With MACE-MPA-0 (machine-learned potential), we obtain for MgSrSbH (P3m1) (remark: without LO-TO splitting) a top zone-centre optical mode of 890 cm-1.
With PBEsol+D3(BJ), we obtain for CaSrS$_2$ (R$\bar{3}$m) (remark: without LO-TO splitting) a top zone-centre optical mode of 266 cm-1.
Calculations on InGa2AlN2Sb2 (Pm) with DFT (PBEsol) (remark: without LO-TO splitting) yield a top zone-centre optical mode of 796 cm-1.
Calculations on Ag5Sn (C2) with MACE-MPA-0 (machine-learned potential) (remark: without LO-TO splitting) yield a top zone-centre optical mode of 133 cm-1.
Calculations on TiTaNbIr (F-43m) (-0.5% biaxial strain in the (001) plane) with PET-MAD-S 1.6 (machine-learned potential) (remark: without LO-TO splitting) yield a top zone-centre optical mode of 238 cm-1.
Calculations on K$_4$SSe (R$\bar{3}$m) with DFT (PBEsol) (remark: without LO-TO splitting) yield a top zone-centre optical mode of 175 cm-1.
With PET-OMat-S (machine-learned potential), we obtain for Ba$_3$STe$_2$ (I4/mmm) (remark: without LO-TO splitting) a top zone-centre optical mode of 176 cm-1.
Calculations on Bi$_2$OS$_2$ (P4/nmm) with PET-OMat-S+D3(BJ) (machine-learned potential) (remark: without LO-TO splitting) yield a top zone-centre optical mode of 470 cm-1.
Calculations on SrRa$_4$O$_5$ (I4/m) (at the lattice parameters of Ba$_4$SrO$_5$) with DFT (PBEsol) (remark: without LO-TO splitting) yield a top zone-centre optical mode of 327 cm-1.
With PET-OMat-S+D3(BJ) (machine-learned potential), we obtain for Li$_2$TeIBr$_5$ (Cm) (under uniaxial strain of -1% in the [100] direction) (remark: without LO-TO splitting) a top zone-centre optical mode of 277 cm-1.
Calculations on Pb$_2$CaSrO$_6$ (Pmc2$_1$) with DFT (PBEsol) (remark: without LO-TO splitting) yield a top zone-centre optical mode of 576 cm-1.
Calculations on SiAsS (P$\bar{1}$) (under uniaxial strain of -1.2% in the [100] direction) with HSE06+D3 (remark: without LO-TO splitting) yield a top zone-centre optical mode of 559 cm-1.
Calculations on AuLi$_2$As (Cmcm) with DFT (PBEsol) (remark: without LO-TO splitting) yield a top zone-centre optical mode of 394 cm-1.
Calculations on SnSi5C6 (P3m1) (-0.8% biaxial strain in the (0001) plane) with DFT (PBEsol) (remark: without LO-TO splitting) yield a top zone-centre optical mode of 930 cm-1.
Calculations on Co$_5$AlTa$_2$ (C222) (under uniaxial strain of +2.4% in the [100] direction) with EAM (force field) (remark: without LO-TO splitting) yield a top zone-centre optical mode of 340 cm-1.
Calculations on CdKSb (P6$_3$/mmc) with DFT (PBEsol) (remark: without LO-TO splitting) yield a top zone-centre optical mode of 170 cm-1.
With DFT (PBEsol), we obtain for GaIn$_5$As$_3$Sb$_3$ (P3m1) (remark: without LO-TO splitting) a top zone-centre optical mode of 236 cm-1.
With rVV10, we obtain for ZrCl$_4$ (I$\bar{4}$2m) (at 2 GPa) (remark: without LO-TO splitting) a top zone-centre optical mode of 401 cm-1.
With DFT (PBEsol), we obtain for PtIrMoW (Pmmm) (remark: without LO-TO splitting) a top zone-centre optical mode of 190 cm-1.
With MACE-MPA-0 (machine-learned potential), we obtain for Ti5Pd (Cmmm) (+3% uniaxial strain along [100]) (remark: without LO-TO splitting) a top zone-centre optical mode of 210 cm-1.
Calculations on Li$_2$PtCa (P4/mmm) with rev-vdW-DF2 (remark: without LO-TO splitting) yield a top zone-centre optical mode of 393 cm-1.
Calculations on PbCs$_2$Cl$_2$At$_2$ (I4/mmm) (at 1.5 GPa) with r2SCAN meta-GGA (remark: without LO-TO splitting) yield a top zone-centre optical mode of 157 cm-1.
With SevenNet-0+D3(BJ) (machine-learned potential), we obtain for BaS$_2$O$_6$ (R3) (at the lattice parameters of CaS$_2$O$_6$) (remark: without LO-TO splitting) a top zone-centre optical mode of 1185 cm-1.
Calculations on GaNaFr$_2$F$_6$ (Fm$\bar{3}$m) with HSE06 hybrid DFT (remark: without LO-TO splitting) yield a top zone-centre optical mode of 484 cm-1.
With HSEsol, we obtain for AgSr$_2$LiO$_4$ (P4/mmm) (under uniaxial strain of +3% in the [001] direction) (remark: without LO-TO splitting) a top zone-centre optical mode of 629 cm-1.
Calculations on HfFeIrIn (F-43m) (+2.4% biaxial strain in the (110) plane) with r2SCAN meta-GGA (remark: without LO-TO splitting) yield a top zone-centre optical mode of 222 cm-1.
With r2SCAN meta-GGA, we obtain for RhFr$_2$F$_5$ (P4/mmm) (remark: without LO-TO splitting) a top zone-centre optical mode of 510 cm-1.
Calculations on AlCuMg (Imma) with PET-OMAD-S (machine-learned potential) (remark: without LO-TO splitting) yield a top zone-centre optical mode of 424 cm-1.
With MACE-MPA-0+D3(BJ) (machine-learned potential), we obtain for TiNBr (R$\bar{3}$m) (-3% uniaxial deformation along [11$\bar{2}$0], cell otherwise fixed) (remark: without LO-TO splitting) a top zone-centre optical mode of 551 cm-1.
With MACE-MPA-0 (machine-learned potential), we obtain for In$_2$Sc$_4$O (I4/mmm) (remark: without LO-TO splitting) a top zone-centre optical mode of 417 cm-1.
Calculations on layered NbLiO$_2$ (+1% (10$\bar{1}$0) biaxial strain) with PET-OMat-S+D3(BJ) (machine-learned potential) (remark: without LO-TO splitting) yield a top zone-centre optical mode of 692 cm-1.
With PET-OMAD-S (machine-learned potential), we obtain for MgHg3S3Se (R3m) (remark: without LO-TO splitting) a top zone-centre optical mode of 338 cm-1.